Simulation summary

r2SCAN meta-GGA gives orthorhombic Fe3CoNi4B4 [Amm2] a formation enthalpy of -0.2 eV atom⁻¹.
DFT (PBEsol) predicts that a sheet of SnGeBi2Sb2Se8 (remark: doubtful) has a WF of 5.5 eV.
HSE06 hybrid DFT gives cubic GaSb (110) (4.3 Å thick) an EA of 3.7 eV. As measured, it has an electron affinity of 4.06 eV (single crystal, (110) face, photoelectric threshold minus gap).
PET-MAD-S 1.6 (machine-learned potential) gives tetragonal BaAg2As2 (100) [I4/mmm] (6.7 Å thick) a surface energy of 0.8 J/m².